First-principles data

Formula & Space group & Functional & Result \\
\hline
LaCoPt & Imma & PBEsol & mass per unit volume 10.75 g/cc; average nearest-neighbor distance 2.561 Å; cell parameter a 4.102 Å; length of lattice vector b 8.118 Å; c-axis length 7.294 Å; mean interatomic distance between platinum and its 3 nearest neighbouring atoms 2.534 Å \\
Pt$_4$V & I4/m, tetragonal & PET-OMat-S (machine-learned potential) & C44 118.8 GPa; VRH Poisson's ratio 0.343; polycrystalline longitudinal elastic wave velocity v$_l$ 4.326 km/s; speed of sound (shear waves, polycrystal) 2.115 km/s; θ$_D$ from the mean sound velocity 286.5 K \\